We ran B2GP-PLYP-D3(BJ)//ωB97X-D3(BJ) on dissociative ionization of gaseous SnCl2(C2H4) to SnCl2⁺ + C2H4 + 2e⁻ by electron impact (remark: not checked against measurements) and found that its minimum energy thermochemically required for the reaction at 0 K is 10.34 eV.
We ran r2SCAN-D4//ωB97X-D3(BJ) on the TeO⁻ + Cl dissociation channel of electron attachment to an isolated TeOCl molecule (remark: not checked against measurements) and found that its minimum energy thermochemically required for the reaction at 0 K is 1.00 eV.
When the gas-phase dissociative ionization e⁻ + AlF3(SMe2) → AlF2(SMe2) + F⁺ + 2 e⁻ is calculated with B2GP-PLYP-D3(BJ)//ωB97X-D3(BJ) (remark: not checked against measurements), the minimum energy thermochemically required for the reaction at 0 K is 24.37 eV.
When the gas-phase dissociative ionization e⁻ + GeCl3(NSi2H6) → GeCl2(NSi2H6) + Cl⁺ + 2 e⁻ is calculated with PBE0-D3(BJ)//ωB97X-D3(BJ) (remark: not checked against measurements), the minimum energy thermochemically required for the reaction at 0 K is 16.81 eV.
When the gas-phase dissociative electron attachment e⁻ + PMe2(OSiMe3) → PMe2⁻ + OSiMe3 is calculated with ωB97M-V//ωB97X-D3(BJ) (remark: not checked against measurements), the minimum energy thermochemically required for the reaction at 0 K is 3.73 eV.
When AlCl(g) + e⁻ → Al⁻(g) + Cl(g) is calculated with B2GP-PLYP-D3(BJ)//ωB97X-D3(BJ) (remark: not checked against measurements), the minimum energy thermochemically required for the reaction at 0 K is 4.85 eV.
We ran B2GP-PLYP-D3(BJ)//ωB97X-D3(BJ) on the gas-phase dissociative electron attachment e⁻ + Ta(CF3)Cl4 → Ta(CF3)Cl3 + Cl⁻ (remark: not checked against measurements) and found that its minimum energy thermochemically required for the reaction at 0 K is 0.32 eV.
We ran ωB97M-V//ωB97X-D3(BJ) on the gas-phase ion-pair formation e⁻ + EtCpH → C6H7⁺ (SMILES [CH2]C1=CC=CC1) + CH3⁻ + e⁻ (parent molecule: 1-ethylcyclopentadiene) (remark: not checked against measurements) and found that its minimum energy thermochemically required for the reaction at 0 K is 9.81 eV.
When the gas-phase ion-pair formation e⁻ + SiBr2I → SiBr2⁺ + I⁻ + e⁻ is calculated with r2SCAN-D4//ωB97X-D3(BJ) (remark: not checked against measurements), the minimum energy thermochemically required for the reaction at 0 K is 7.71 eV.
We ran PBE0-D3(BJ)//ωB97X-D3(BJ) on the gas-phase dissociative ionization e⁻ + GeCl(NMe2)2 → Ge(NMe2)2 + Cl⁺ + 2 e⁻ (remark: not checked against measurements) and found that its minimum energy thermochemically required for the reaction at 0 K is 15.31 eV.
When the gas-phase dissociative ionization e⁻ + Rh(acac)(CO) → Rh(acac)⁺ + CO + 2 e⁻ (acac: acetylacetonato) is calculated with PBE0-D3(BJ)//ωB97X-D3(BJ) (remark: not checked against measurements), the minimum energy thermochemically required for the reaction at 0 K is 9.22 eV.
When the gas-phase dissociative electron attachment e⁻ + Ru(OH)3 → Ru(OH)2⁻ + OH is calculated with PBE0-D3(BJ)//ωB97X-D3(BJ) (remark: not checked against measurements), the minimum energy thermochemically required for the reaction at 0 K is 1.58 eV.
We ran ωB97M-V//ωB97X-D3(BJ) on the gas-phase dissociative electron attachment e⁻ + Ge(NMe2)2 → Ge(NMe2)⁻ + NMe2 (remark: not checked against measurements; a ground state's spin is unsure) and found that its minimum energy thermochemically required for the reaction at 0 K is 2.61 eV.
When the gas-phase ion-pair formation e⁻ + GaMeCl → GaCl⁻ + CH3⁺ + e⁻ is calculated with PBE0-D3(BJ)//ωB97X-D3(BJ) (remark: not checked against measurements), the minimum energy thermochemically required for the reaction at 0 K is 10.62 eV.
When the gas-phase dissociative ionization e⁻ + InMe(OtBu) → In(OtBu) + CH3⁺ + 2 e⁻ is calculated with r2SCAN-D4//ωB97X-D3(BJ) (remark: not checked against measurements), the minimum energy thermochemically required for the reaction at 0 K is 10.81 eV.
We ran r2SCAN-D4//ωB97X-D3(BJ) on the gas-phase dissociative electron attachment e⁻ + ZrEt4 → ZrEt3⁻ + C2H5 (remark: not checked against measurements) and found that its minimum energy thermochemically required for the reaction at 0 K is 2.35 eV.
We ran PBE0-D3(BJ)//ωB97X-D3(BJ) on the gas-phase dissociative ionization e⁻ + Y(OH)3 → Y(OH)2⁺ + OH + 2 e⁻ (remark: not checked against measurements) and found that its minimum energy thermochemically required for the reaction at 0 K is 10.75 eV.
We ran PBE0-D3(BJ)//ωB97X-D3(BJ) on the gas-phase dissociative electron attachment e⁻ + SiCl(SH) → Si(SH) + Cl⁻ (remark: not checked against measurements) and found that its minimum energy thermochemically required for the reaction at 0 K is 0.77 eV.
We ran PBE0-D3(BJ)//ωB97X-D3(BJ) on the SiI⁻ + O dissociation channel of electron attachment to an isolated SiOI molecule (remark: not checked against measurements) and found that its minimum energy thermochemically required for the reaction at 0 K is 3.94 eV.
When the gas-phase DEA reaction AlHFCl + e⁻ → AlHF + Cl⁻ is calculated with PBE0-D3(BJ)//ωB97X-D3(BJ) (remark: not checked against measurements), the minimum energy thermochemically required for the reaction at 0 K is 1.44 eV.
When the gas-phase dissociative electron attachment e⁻ + WF6(SMe2) → WF5(SMe2)⁻ + F is calculated with ωB97M-V//ωB97X-D3(BJ) (remark: not checked against measurements), the minimum energy thermochemically required for the reaction at 0 K is 1.83 eV.
We ran PBE0-D3(BJ)//ωB97X-D3(BJ) on the gas-phase dissociative ionization e⁻ + AsH(iPr) → AsH⁺ + iPr + 2 e⁻ (remark: not checked against measurements) and found that its minimum energy thermochemically required for the reaction at 0 K is 11.88 eV.
When the gas-phase dissociative electron attachment e⁻ + GaMe(hfac) → GaMe + hfac⁻ (hfac: hexafluoroacetylacetonato) is calculated with PBE0-D3(BJ)//ωB97X-D3(BJ) (remark: not checked against measurements), the minimum energy thermochemically required for the reaction at 0 K is -0.58 eV.
When the HCS⁻ + H dissociation channel of electron attachment to an isolated H2CS molecule is calculated with CCSD(T)//ωB97X-D3(BJ) (remark: not checked against measurements), the minimum energy thermochemically required for the reaction at 0 K is 3.02 eV.
We ran PBE0-D3(BJ)//ωB97X-D3(BJ) on the gas-phase dissociative ionization e⁻ + TeCl(NCO) → TeCl⁺ + NCO + 2 e⁻ (remark: not checked against measurements) and found that its minimum energy thermochemically required for the reaction at 0 K is 11.32 eV.
When the electron-induced heterolysis NiO(OH) → NiO⁺ + OH⁻ in the gas phase is calculated with PBE0-D3(BJ)//ωB97X-D3(BJ) (remark: not checked against measurements), the minimum energy thermochemically required for the reaction at 0 K is 11.00 eV.
We ran ωB97M-V//ωB97X-D3(BJ) on ion-pair production in the gas phase (e + Nb(SiH3)F4 → Nb(SiH3)F3⁺ + F⁻ + e) (remark: not checked against measurements; a ground state's spin is unsure) and found that its minimum energy thermochemically required for the reaction at 0 K is 9.73 eV.
We ran ωB97M-V//ωB97X-D3(BJ) on the gas-phase dissociative ionization e⁻ + HfCl2(NH3) → HfCl2⁺ + NH3 + 2 e⁻ (remark: not checked against measurements; spin-contaminated) and found that its minimum energy thermochemically required for the reaction at 0 K is 8.42 eV.
When e + ZrF3(NH2) → F + ZrF2(NH2)+ + 2e (dissociative ionization, gas phase) is calculated with B2GP-PLYP-D3(BJ)//ωB97X-D3(BJ) (remark: not checked against measurements), the minimum energy thermochemically required for the reaction at 0 K is 13.74 eV.
When the gas-phase ion-pair formation e⁻ + GaMeBr2 → GaMeBr⁺ + Br⁻ + e⁻ is calculated with r2SCAN-D4//ωB97X-D3(BJ) (remark: not checked against measurements), the minimum energy thermochemically required for the reaction at 0 K is 7.41 eV.
When the gas-phase dissociative ionization e⁻ + SnF(NH2)3 → Sn(NH2)3 + F⁺ + 2 e⁻ is calculated with B2GP-PLYP-D3(BJ)//ωB97X-D3(BJ) (remark: not checked against measurements), the minimum energy thermochemically required for the reaction at 0 K is 22.34 eV.
We ran r2SCAN-D4//ωB97X-D3(BJ) on the gas-phase dissociative ionization e⁻ + GaH(OiPr) → Ga(OiPr)⁺ + H + 2 e⁻ (remark: not checked against measurements) and found that its minimum energy thermochemically required for the reaction at 0 K is 9.81 eV.